initial complex of CuCl with SiH₂I₂ on the gas-phase ligand-exchange pathway to CuI + SiH₂ClI, total electron spin 0 by ωB97M-V//ωB97X-D3(BJ) (remark: not checked against measurements) → ΔH(298 K) relative to separated reactants -96.6 kJ/mol
amorphous form of In₂O₃, O atom (bonded to 4 In; 3.29 Å from the defect) at an O vacancy holding two H (charge +2; as one H on metal and a hydroxyl; the missing O was bonded to 4 In; nearest metals In at 2.1 Å, In at 2.5 Å, In at 2.8 Å, In at 2.9 Å and In at 3.5 Å) by LAK on r²SCAN geometries (remark: such values missed their lab check; a learned potential made the glass) → ¹⁷O quadrupole coupling C_Q (eQV_zz/h) -2.11 MHz
aqueous [AuCl(OH)(H₂O)₂]⁺ ion, square planar, spin multiplicity 1 by ωB97M-V/SMD//B3LYP-D4 with no outer waters → Au-Cl bond order (Wiberg) 0.60, bond order between gold and coordinated OH⁻ from Wiberg analysis 0.62, lowest Wiberg index between gold and an aqua ligand 0.26, Au–H₂O Wiberg bond order (highest value) 0.27
MoO₂Cl₂ on bare C-type (bixbyite) Y₂O₃(111), coverage 0.52 per nm², reacted: split into MoO2Cl (on O and Y) and Cl (on Y), 1 Mo-Cl bond opened by rev-vdW-DF2//r²SCAN+rVV10 (remark: not checked against measurements; other products may be lower) → reactive chemisorption energy, gas-phase reference (negative = exothermic) -3.81 eV
α-cristobalite SiO2(101) with 4.9 single silanols per nm², reaction O-H* + SiMe3(NMe2) + MeNH2 → O-SiMe3* + HNMe2 + MeNH2 (first ligand exchange), 1.63 nm² cell by RPBE//r²SCAN+rVV10 (remark: r2SCAN+rVV10 missed its lab check on barriers; a higher saddle may lie on the way; a lower path may exist) → activation energy with respect to the adsorbed reactant 1.26 eV, E_TS relative to separated reactants 1.02 eV, ΔE‡_rev (adsorbed products) 1.40 eV
layered hexagonal GaN co-doped with 12.5 cat% Li and 12.5 cat% Nb, held flat, cell and ions relaxed to zero stress, single Ga₃₆Li₆Nb₆N₄₈ SQS cell by r²SCAN+rVV10 → average volume per cation 22.59 Å³, lattice parameter ratio c/a 1.391
gas-phase dissociative ionization e⁻ + Mg(NH2)(NEtMe) → Mg(NEtMe)⁺ (rearranged) + NH2 + 2 e⁻ by CCSD(T)//ωB97X-D3(BJ) (remark: not checked against measurements) → reaction threshold energy from thermochemistry at 0 K 10.25 eV
hexafluorobutadiene adsorbed on bare Rh(111), coverage 1.01 per nm², intact by r²SCAN+rVV10 → shortest adsorbate–surface C–Rh distance 2.02 angstrom, largest change in carbon-carbon bond length on adsorption 0.179 angstrom, largest change in C-F bond length on adsorption 0.100 angstrom
TiN (100), bare, MoF6 adsorbed on a full inhibitor layer of aniline (bound by aniline → C6H6N* + ½ H2; 4.5 per nm²), less one molecule per cell,, lateral cell area 1.78 nm², under 10 Pa of gas by transition-state theory on optB88-vdW//r²SCAN+rVV10 (remark: not checked against measurements; it binds more strongly between the inhibitors; the adsorbed precursor is ionized, so this holds only at about one per cell; with estimated vibrations) → log10 of the equilibrium fractional coverage by the intact molecule at 400 °C, ignoring reactions -2.1
amorphous ternary oxide containing indium and gallium in a mole ratio of 3 to 1, O atom (bonded to 1 In and 2 Ga; 2.76 Å from the defect) at interstitial H (charge -1; as a hydroxyl; nearest metals Ga at 2.5 Å, Ga at 2.5 Å, In at 2.5 Å, In at 2.6 Å and In at 2.7 Å) by LAK on r²SCAN geometries (remark: such values missed their lab check; a learned potential made the glass; metals trap two of the electrons, and in HSE06 such forms are almost never as stable as charge +1) → ¹⁷O quadrupole coupling C_Q (eQV_zz/h) 5.40 MHz
an O vacancy near the interface of amorphous HfO2 on amorphous Al2O3, 0.1 Å into the amorphous Al2O3 from interface 1, total charge +1, reaction: H in the O vacancy → the vacancy + H on a nearby anion by r²SCAN + transition-state theory with a kT/h prefactor (remark: one path at one site in one model; not checked against measurements) → lg(k_f/s⁻¹), ZPE-corrected, at 125 °C -18.1, lg(k_f/s⁻¹), ZPE-corrected, at 400 °C -5.2
Ga-doped wurtzite Al₀.₇₅Sc₀.₂₅N with Ga on 16.7% of cation sites, ε = +3% (biaxial), (0001) film, Al₂₈Sc₁₂Ga₈N₄₈ SQS supercell, collective wurtzite-to-wurtzite inversion via the layered-hexagonal geometry by r²SCAN (remark: the same calculation in r2SCAN+rVV10 missed its lab check; real films switch at far lower fields) → intrinsic E_c from the steepest slope of the path (forward) 17.9 MV/cm, E_c,int from the path's maximum slope, backward direction 17.6 MV/cm